Q: What does DFT-LDA give for the (0001) facet of phenacite-type Ge₃N₄ (4.6 Å thick)?
A: The conduction band minimum below the vacuum level is 5.95 eV.

Task: estimate the HSE06@PBE result for a neutral Cl-on-Sn antisite in vacancy-ordered double perovskite Rb₂SnCl₆ (36-atom simulation cell).
Answer: computed HOMO-LUMO energy gap ΔEHL 1.389 eV, net spin magnetisation per cell 1 μB and maximum atom-resolved spin moment 0.183 μB

Task: estimate the rSCAN result for tetragonal ordered AlSb₀.₅As₀.₅ (P4̄m2, No. 115).
Answer: E_mix (ref. AlAs and AlSb, both F4̄3m) 39.81 meV per atom

Task: estimate the PBE+D3(BJ) result for an ultrathin sheet of hexagonal GaS (P6₃mc, No. 186) (layer count 2).
Answer: conduction band minimum below the vacuum level 3.85 eV

Task: estimate the DFT (PBEsol) result for AlB2-type YSi₂.
Answer: density of electronic states g(E) within roughly 0.4 eV on either side of the Fermi level 0.520 states/eV per atom

Task: estimate the MACE-MPA-0 (machine-learned potential) result for triclinic Ga₆AlInO₁₂ (P1, No. 1).
Answer: bulk modulus B 139 GPa

Q: What does DFT (PBEsol) give for orthorhombic HfWO₅ (Pmc2₁, No. 26) (remark: doubtful)?
A: The hole effective mass (harmonic mean over directions) is 2.712 mₑ.

Q: What does DFT (PBEsol) give for the (010) facet of orthorhombic ordered Sc₀.₆In₀.₄N (Immm, No. 71) (9.1 Å thick)?
A: The conduction band minimum below the vacuum level is 2.82 eV.

Task: estimate the DFT (PBEsol) result for tetragonal ordered Cd₀.₅Hg₀.₅S (P4̄m2, No. 115).
Answer: atomic volume 25.2 Å³ per atom

Q: What does PBE+D3(BJ) give for a neutral Ti-on-Mo antisite (site 1 of 2) in TiMo2ReS8 (Pmm2) (24-atom cell)?
A: The mean outward NN displacement Δr around the defect is -0.005 Å and the largest displacement of a host atom is 0.019 Å.

Q: What does DFT (PBEsol) give for the (100) facet of tetragonal IrGa₃ (P4₂/mnm, No. 136) (9.7 Å thick)?
A: The density of electronic states g(E) within roughly 0.2 eV on either side of the Fermi level is 0.410 states/eV per atom.

Task: estimate the DFT (PBEsol) result for a neutral W-on-Mo antisite in tetragonal ordered W₀.₅Mo₀.₅O₃ (P4mm, No. 99) (32 atoms per supercell, pure elements as reference) (remark: doubtful).
Answer: energy of formation -0.79 eV

Q: What does DFT (PBEsol) give for Y4SeSTe4 (Imm2)?
A: The computed largest gap near EF is 0.589 eV and the computed HOMO-LUMO energy gap ΔEHL is 0.589 eV.

Q: What does r2SCAN meta-GGA give for Al3GaAs2Sb2 (Pm)?
A: The atomic volume is 26.0 Å³ per atom.

Q: What does DFT (PBEsol) give for the (001) facet of monoclinic TiSiGe (P2/c, No. 13) (9.0 Å thick)?
A: The density of electronic states g(E) within roughly 0.2 eV on either side of the Fermi level is 0.571 states/eV per atom.

Q: What does DFT (PBEsol) give for a (10-10) film of ZrN (about 8 Å thick, with As for the outermost N)?
A: The computed energy gap is 0.00 eV.